Computed values

r²SCAN gives the (11-21) surface of ScMnSi in P-62m, #189 a r2SCAN-calculated energy of nondissociative adsorption of CH4 of -0.25 eV.
r²SCAN gives the (02-21) surface of YCuAl2 in R-3m, #166 a r2SCAN-calculated energy of nondissociative adsorption of CH4 of -0.33 eV.